gas-phase reaction [InMe]2 → 2 InMe / r2SCAN-D4//PBE0-D3(BJ) / heat of dissociation at 298 K 47.5 kJ mol⁻¹
gas-phase reaction In(guan)3 → In(guan)2 + guan, guan: N,N'-diisopropyl-2-dimethylamidoguanidinato / a collision-limit estimate on PBE0-D3(BJ) (remark: not checked against measurements) / log10 of an upper bound on the high-pressure rate constant in s⁻¹ at 200 °C -12.1 / log10 of an upper bound on the high-pressure rate constant in s⁻¹ at 300 °C -6.0 / log10 of an upper bound on the high-pressure rate constant in s⁻¹ at 400 °C -1.7
Mo(110), with half a layer of O in threefold hollows (2×1), surface O atom (bonded to 3 Mo, and to B of the adsorbate; 0.2 Å above the adsorbate-free surface's top heavy atom; one of 2 alike) beside reacted B2H6 (split into B2H5 (on Mo and O) and H (on Mo)), coverage 0.89 per nm² / RPBE ΔSCF on r2SCAN+rVV10 geometries (remark: its lab check passed, but had no case like this; other products may be lower) / BE(O 1s) relative to the Fermi edge with single-line experimental calibration 531.45 eV
H transfer from adsorbed CH3CH(CH2)O to the Si/Ti-terminated C54-TiSi2(131) surface (unit cell with a < b < c) to give CH3CH(CH)O* and H* / harmonic transition-state theory on r2SCAN+rVV10//rev-vdW-DF2 (remark: the same calculation in rev-vdW-DF2 missed its lab check on barriers) / log10 k_fwd (s⁻¹) at 200 °C 3.8 / log10 k_fwd (s⁻¹) at 300 °C 5.4 / log10 k_fwd (s⁻¹) at 400 °C 6.6 / log10 of the reverse rate coefficient in s⁻¹ per surface site at 300 °C, for unit coverages of the reacting species 8.0
gas-phase dissociative ionization e⁻ + Ru(Me-amd)2(CO) → Ru(Me-amd)2⁺ + CO + 2 e⁻, Me-amd: N,N'-dimethylacetamidinato / B2GP-PLYP-D3(BJ)//ωB97X-D3(BJ) (remark: not checked against measurements; a ground state's spin is unsure) / thermochemical threshold at 0 K 7.99 eV
cleavage of the Si–N bond of the silicon nitride cluster model Si(OH)3-NHSiH3 by H2SO4 in aqueous solution, extra explicit H2O: 3, etchant: 1 mol/L, preassociated, mechanism: associative / LC-ωPBE-D3(BJ)/SMD//B3LYP-D4 (remark: this method missed its lab check; ωB97M-V's Si-N barriers are far below those from measured etch rates) / Gibbs energy of activation at 25 °C taken as the largest increase from the reactants or any preceding minimum 29.6 kJ mol⁻¹ / log10 of the reaction rate per bond in 1/s from the Eyring equation at 25 °C with the preassociated etchant complex at 1 M 7.6
tetragonal (P42/nmc) Hf0.5Zr0.5O2 with Ti on 37.5% of the cation sites, stress-free, one quasi-random Ti12Hf10Zr10O64 cell / r2SCAN+rVV10 (remark: this method missed its lab check; the tetragonal cell is distorted, and is tetragonal only on average) / relative energy (monoclinic phase = 0) 43.2 meV per formula unit
wurtzite gallium nitride, Li_Ga-F_i complex, ground-state configuration in each charge state / DD-r2SCAN (remark: not checked against measurements) / E(−/2−) - E_VBM 2.14 eV / dε(-1/-2)/dP, referenced to the VBM 9 meV/GPa / pressure coefficient of the (-1/-2) transition level relative to the conduction band, as depth below the CBM 28 meV/GPa
polar orthorhombic (Pca21) HfO2 with Mg on 6.25% of the cation sites and compensating vacancies on 3.12% of the O sites, (001) film at 0% biaxial strain, one quasi-random Hf30Mg2O62 cell, single domain, axis 1 the long one and 3 along the polarization as counted from fluorite / r2SCAN+rVV10 / clamped-ion piezoelectric constant e33 0.53 C m⁻² / ionic contribution to the piezoelectric coefficient e33 -1.35 C m⁻² / elastic stiffness coefficient C33, clamped-ion contribution 451 GPa
amorphous InGaZnO4, Zn atom (bonded to 5 O; 3.12 Å from the defect) at interstitial H (charge -1; as H on metal; nearest metals Zn at 1.8 Å, Ga at 1.8 Å, In at 2.1 Å, In at 2.7 Å and Zn at 3.1 Å) / r2SCAN (remark: such values missed their lab check; a learned potential made the glass; usually not the lowest form at this charge) / ⁶⁷Zn NQCC (C_Q) 11.4 MHz / asymmetry ηQ of the quadrupole coupling tensor 0.67
gas-phase dissociation SbCl2(NHMe) → SbCl(NHMe) + Cl / r2SCAN-D4//ωB97X-D3(BJ) (remark: not checked against measurements) / bond dissociation energy D_0 3.51 eV
polar orthorhombic (Pca21) HfO2 with Al on 12.5% of the cation sites and compensating vacancies on 3.12% of the O sites, (001) film at 0% biaxial strain, one quasi-random Hf28Al4O62 cell, single domain, axis 1 the long one and 3 along the polarization as counted from fluorite / r2SCAN+rVV10 (remark: not checked against measurements; a more distorted form of the stress-free polar phase is lower) / elastic constant C11 264 GPa / elastic constant C22 368 GPa / elastic constant C33 347 GPa / elastic constant C23 115 GPa / elastic constant C13 60 GPa / elastic constant C12 105 GPa
reaction WH2Cp2* → WH2(Cp)* + (Cp)* on W(110) / rev-vdW-DF2 (remark: this method missed its lab check; the barrier may be too low, as DFT didn't follow the whole path; the barrier may be far too high, as the path may not begin at the reactant's lowest pose; it probably has a faster way to split) / transition-state energy relative to the adsorbed reactant 0.46 eV / apparent activation barrier, referenced to the gas-phase reactant -4.55 eV
solid Sb2Cl10 (SMILES [Cl][Sb-]1([Cl])([Cl])([Cl])[Cl+][Sb-]([Cl])([Cl])([Cl])([Cl])[Cl+]1), molecular solid, P21/c, 4 f.u. per primitive cell / PBE0-D4//rev-vdW-DF2 (remark: the same calculation in rev-vdW-DF2 missed its lab check on differences between like compounds; melting and decomposition are ignored) / log10(p_vap/Pa) at -25 °C 0.7 / log10(p_vap/Pa) at 25 °C 3.0 / log10(p_vap/Pa) at 75 °C 4.7 / sublimation temperature at 1 Torr vapor pressure 276 K
BeI + I⁻ channel of DEA to gaseous BeI2 / PBE0-D3(BJ)//ωB97X-D3(BJ) (remark: not checked against measurements) / thermochemical threshold at 0 K 0.97 eV
HfO2:Gd (Pca2₁, 6.25% cation-site substitution, 1.56% of O sites vacant for charge balance), (111) film, εxx = εyy = -1%, single SQS cell (Hf30Gd2O63) / PBEsol (remark: not checked against measurements; 4f levels left out) / calculated band gap (counting any defect levels) 3.37 eV
ZrO2:Bi (Pca2₁, 18.8% cation-site substitution, 4.69% of O sites vacant for charge balance), relaxed lattice parameters and positions (zero stress), one Zr26Bi6O61 SQS, no configurational averaging / HSE06 (remark: not checked against measurements; a more distorted form of the stress-free polar phase is lower) / average high-frequency dielectric constant ε∞ 4.87
titanium (space group P63/mmc), one hydrogen atom captured by a single vacancy, H neighboring 5 Ti, incl. vacancy formation, μ_H from H2(g) / r2SCAN (remark: not checked against measurements) / solution energy without ZPE correction 1.52 eV / ZPE-corrected solution energy 1.58 eV
PbSe (space group Fm-3m), slip by 1/2[110] on (001), between atomic planes 3.09 Å apart / PBEsol on r2SCAN geometries (remark: not checked against measurements) / unstable SFE with out-of-plane relaxation only 306 mJ/m²
amorphous phase of In-Ga-Zn-O with 2:1:1 cation stoichiometry, O atom (bonded to 1 In and 2 Ga; 2.78 Å from the defect) at an O vacancy holding two H (charge 0; as two H on metals; the missing O was bonded to 1 In, 1 Ga and 2 Zn; nearest metals In at 1.9 Å, Ga at 2.0 Å, Zn at 2.1 Å, Zn at 2.2 Å and Zn at 3.6 Å) / r2SCAN (remark: such values missed their lab check; a learned potential made the glass) / ¹⁷O C_Q 4.86 MHz / asymmetry ηQ of the quadrupole coupling tensor 0.73
amorphous Si3N4 with 4.3 NH2 and 4.3 NH per nm², reaction NH2* + pyrrole → NC4H4* + NH3, 1.16 nm² cell / rev-vdW-DF2//r2SCAN+rVV10 (remark: r2SCAN+rVV10 missed its lab check on barriers; its edge-sharing tetrahedra may be unusually reactive; one patch of a glass that a learned potential made; the slab has a lower form) / reaction barrier from the adsorbed state 1.57 eV / ΔE‡ relative to the separated reactants 0.85 eV
gas-phase ligand exchange Ru(Me-amd)2(CO)2 + SiH2Cl2 → Ru(Me-amd)Cl(CO)2 + SiH2ClN(C(CH3)(NCH3))(CH3), Me-amd: N,N'-dimethylacetamidinate / ωB97M-V//ωB97X-D3(BJ) (remark: not checked against measurements; the saddle lies below the separated products) / enthalpy of activation at 298 K (singlet pathway, from separated reactants) 0.0 kJ mol⁻¹
amorphous phase of In-Ga-Zn-O with 1:3:2 cation stoichiometry, Ga atom (bonded to 4 O; 3.95 Å from the defect) at interstitial H (charge +1; as a hydroxyl; nearest metals Ga at 2.4 Å, Zn at 2.5 Å, Ga at 2.9 Å, In at 3.0 Å and In at 3.0 Å) / r2SCAN (remark: not checked against measurements; a learned potential made the glass; without the cell's charged background, about 0.2 eV higher per unit of positive charge; with the core hole its sign may differ) / initial-state ΔBE(Ga 1s) vs. the Ga mean in the defect-free film 0.07 eV / Ga 1s binding energy shift without final-state effects, relative to the same atom in the absence of the defect 0.12 eV
wurtzite GaN with titanium substituted on 18.8% of cation sites and a compensating cation-vacancy concentration of 6.25% of cation sites, cell and ions relaxed to zero stress, one Ga36Ti9N48 SQS cell, single ferroelectric domain / r2SCAN+rVV10 / clamped-ion piezoelectric constant e33 -0.97 C m⁻² / ionic contribution to the piezoelectric coefficient e33 2.05 C m⁻² / elastic stiffness coefficient C33, clamped-ion contribution 421 GPa
ruthenium aluminide (space group Pm-3m), step running parallel to [011] on Al-terminated (100) terraces, unreconstructed, one layer high, from the vicinal (5 -1 1) surface with terraces 10.5 Å wide, second lowest-energy edge termination in PBEsol at midway chemical potentials, whose least coordinated atom is Al with 4 neighbours, with 1 more Al atom per period than the crystal and its terraces would have / LDA on rescaled PBEsol geometries (remark: the same calculation in r2SCAN+rVV10 missed its lab check) / step formation energy per period at chemical potentials midway between the elemental limits 1863 meV / step line energy at the midpoint of the chemical potential range bounded by the pure elements 444.8 meV/Å / formation energy per step period at the chemical potential of elemental ruthenium 2491 meV / formation energy per step period at the chemical potential of elemental aluminum 1234 meV
a-HfO2 with a surface OH coverage of 6.7 per nm², SnCl4 adsorbed, 1.19 nm² periodic slab model / r2SCAN+rVV10 (remark: not checked against measurements; one patch of a glass that a learned potential made) / adsorption energy of the intact molecule, negative when bound -2.24 eV
180° domain boundary on (10-10) in wurtzite Al0.583Y0.417N, IDB* (zigzag) domain wall, one random supercell of 216 sites, no configurational averaging / r2SCAN on r2SCAN+rVV10 geometries (remark: not checked against measurements; the walls aren't all flat) / domain wall energy density 91 mJ/m² / average barrier to domain-wall displacement by one step with the wall constrained to stay planar 250 mJ/m²
dissociation of Ni(CO)3(OH2)⁺ into Ni(CO)2(OH2)⁺ and CO in the gas phase / ωB97M-V//ωB97X-D3(BJ) (remark: not checked against measurements; far from the other functionals; the double hybrid and the other functionals disagree) / dissociation energy D_0 0.67 eV
Ge(110):H, reaction GeCl2(g) + H* → GeHCl2* (insertion in a surface bond) at a surface Ge atom, 1.36 nm² simulation cell / transition-state theory on r2SCAN+rVV10 (remark: not checked against measurements) / log₁₀ of the rate of crossing the barrier from the gas, per free site, in s⁻¹, at p = 1 Torr and T = 300 °C -4.0 / log₁₀ of the rate of crossing the barrier from the gas, per free site, in s⁻¹, at p = 1 Torr and T = 400 °C -3.2 / log₁₀ of the rate of crossing the barrier from the gas, per free site, in s⁻¹, at p = 1 Torr and T = 500 °C -2.6 / log10 k (s⁻¹) for barrier crossing from the adsorbed state, 300 °C 2.3 / log10 k (s⁻¹) for barrier crossing from the adsorbed state, 400 °C 3.8 / log10 k (s⁻¹) for barrier crossing from the adsorbed state, 500 °C 4.9
gas-phase reaction GaH2(NEt2) → GaH2(NHEt) + C2H4 / transition-state theory on r2SCAN-D4//ωB97M-V (remark: not checked against measurements) / log10(k∞/s⁻¹) at 200 °C -18.2 / log10(k∞/s⁻¹) at 300 °C -12.6 / log10(k∞/s⁻¹) at 400 °C -8.6
gas-phase reaction C6H5NH2 + SiF(OSiH3)3 → HF + Si(OSiH3)3(NHC6H5), second reactant: a molecular model of a fluoride; surface modeled: silica / ωB97M-V//ωB97X-D3(BJ) / Eckart κ(T) for the highest transition state at T = 100 °C 1 / Eckart κ(T) for the highest transition state at T = 200 °C 1 / Eckart κ(T) for the highest transition state at T = 300 °C 1 / Eckart κ(T) for the highest transition state at T = 400 °C 1
gaseous SiCl2(OiPr)⁻, singlet, anion of: dichloro(isopropoxo)silicon / ωB97X-D3(BJ) / zero-point energy 2.771 eV